Calculated properties

At the PET-OMat-S (machine-learned potential) level, V_{S}^0 in La3 S1 Te2 in P-3m1, trigonal (24-atom supercell, referenced to the pure elements) shows an energy of formation of 4.7 eV. At the HISS level, the (110) surface of HfMnIrRh in F-43m (6.6 Å film) shows a magnetic moment per atom of 1.2 μ_B/atom. At the optB88-vdW level, Co_{Ru} in Ag1 F6 Ru1 in P-31c, trigonal (1 out of 6) shows a theoretical widest band gap in the vicinity of the Fermi level of 0.521 eV and a theoretical E_LUMO − E_HOMO of 0.000 eV. According to HSE06 hybrid DFT, the (101) surface plane of Cu1 Sr2 in I4/mcm, tetragonal (5.1-Å-thick slab) has an E_vac − E_F of 2.4 eV. At the v2-sregTM level, the (110) surface of WSTe in F-43m (9.0 Å film) shows an E_vac − E_F of 4.9 eV. At the PET-OMat-S (machine-learned potential) level, the (100) surface plane of Ba2 Fe1 O6 Sr1 in I4/m, tetragonal (11.8-Å-thick slab) shows a surface energy γ of 0.8 J m⁻². At the SevenNet-l3i5 (machine-learned potential) level, a neutral Ga vacancy in YGaF6 in Fm-3m (32-atom cell, from the pure elements) shows an energy of formation of 14.1 eV. At the r2SCAN meta-GGA level, V_{N}^0 in C1 N1 Zr6 in P-31c, trigonal (32 atoms/cell) shows a mean radial shift ⟨Δr⟩ of the defect's first neighbours (negative if inward) of 0.054 Å and a maximum host-atom displacement of 0.074 Å. At the r2SCAN meta-GGA level, the (100) surface plane of As1 Ca2 Mg1 Sb1 in Cmc21, orthorhombic (4.4-Å-thick slab) shows a surface energy γ of 0.7 J m⁻². According to r2SCAN meta-GGA, Cu_{Ag} (next to 6 Ag, 4 Au and 2 Pt) in Ag2 Au1 Pt1 in Pmm2, orthorhombic (1 out of 16) has an electronic DOS in a window of about ±0.4 eV centered on the Fermi energy of 0.344 states/eV per atom. At the GGA-PBEsol level, H_{i}^0 in S3 Zr2 in R-3, rhombohedral (40 atoms/cell) shows an electronic DOS in a window of about ±0.4 eV centered on the Fermi energy of 0.404 states/eV per atom. According to HSE06 hybrid DFT, S_{O} (site 1 of 2) in Ir1 O6 Sr3 in R-3, rhombohedral (1 out of 24) (remark: not the ground state) has a lattice parameter a of 9.891 Å, a c lattice constant of 11.51 Å, a mean dopant–nearest-neighbour distance of 2.313 Å and a lattice volume change on a per-atom basis of 2.556 %. According to PET-MAD-S 1.6 (machine-learned potential), V_{La}^0 (next to 4 Br and 2 Cl) in Br5 Cl1 La4 in C2/m, monoclinic (30-atom supercell, referenced to the pure elements) has an energy of formation of 0.5 eV. According to HSE06 hybrid DFT, the (0001) surface of RhPt2Ga2 in P-3m1 (10.4 Å film) (remark: doubtful) has an electronic DOS in a window of about ±0.2 eV centered on the Fermi energy of 0.287 states/eV per atom. According to r2SCAN+D3(BJ), a sheet of Mo4S5Se2Te in Pm (2 layers) has a cleaving energy of 0.5 J m⁻². According to AM05, Ga_{Ge} in Ag2 Ge1 Te4 Zn1 in I-4, tetragonal (1 out of 4) (remark: doubtful: it includes the strain energy of another functional's geometry) has a substitution energy of -0.6 eV. At the GGA-PBEsol level, a neutral Cd-on-Sn antisite in Cd2SnSiO6 in R3 (40-atom cell, from the pure elements) shows an energy of formation of 4.7 eV. According to r2SCAN meta-GGA, v_{O}^0 in scheelite-type scandium vanadate in I41/a, tetragonal (24 atoms/cell) has a maximum host-atom displacement of 0.606 Å. According to r2SCAN meta-GGA, the (010) surface plane of Pt2 Ru5 in Immm, orthorhombic (9.5-Å-thick slab) has an electronic DOS in a window of about ±0.2 eV centered on the Fermi energy of 1.235 states/eV per atom. At the r2SCAN+SOC level, Se_{P} in Ba1 Cu4 P2 in C2/m, monoclinic (1 out of 10) shows an electronic DOS in a window of about ±0.4 eV centered on the Fermi energy of 0.315 states/eV per atom. According to r2SCAN meta-GGA, Al_{Zn} (site 2 of 3) in Ca6 Ga1 Zn5 in C2/m, monoclinic (1 out of 15) has an electronic DOS in a window of about ±0.4 eV centered on the Fermi energy of 0.547 states/eV per atom. At the HSE06+D3(BJ) level, a neutral Cu vacancy in CuI2O6 in P21/m (36-atom cell) (remark: doubtful) shows a theoretical widest band gap in the vicinity of the Fermi level of 1.834 eV. According to r2SCAN+SOC, Ca2Zn7In in P-4m2 (remark: doubtful: it includes the strain energy of another functional's geometry) has a ΔH_f of -0.3 eV per atom. According to SevenNet-0+D3(BJ) (machine-learned potential), Na6 P2 Sb1 Se7 in R3m, rhombohedral (well-separated dopants) has a pair interaction energy E_int (negative values indicate attraction) of 0.201 eV.